Simulation summary

Task: estimate the transition-state theory on RPBE//r2SCAN+rVV10 result for the reaction O-Si(NMe2)3* + H2O → O-Si(NMe2)2(OH)* + HNMe2 (co-reactant's ligand exchange; following O-H* + Si(NMe2)4 → O-Si(NMe2)3* + HNMe2; the grafted Si is bonded to one O of the surface) on (101) surface of α-cristobalite SiO2 with 4.9 Q³ silanols per nm² (1.63 nm² cell) (remark: r2SCAN+rVV10 missed its lab check on barriers).
Answer: log10 surface reaction rate constant (s⁻¹, from the adsorbed state, 300 °C) -0.4 and log10 surface reaction rate constant (s⁻¹, from the adsorbed state, 400 °C) 1.4